Computed values

Ni2Ga2Sn [P-3m1], -3% biaxial strain in the (0001) plane by r²SCAN → calculated E_gap 0.00 eV
SrCuAsF [P4/nmm] by HSE06 → calculated E_gap 0.00 eV
VPd [P2/m] by PBEsol → calculated E_gap 0.00 eV
MoInO4 (molybdenum indium oxide) [I41md, No. 109] by HSE06 (remark: doubtful) → calculated E_gap 1.93 eV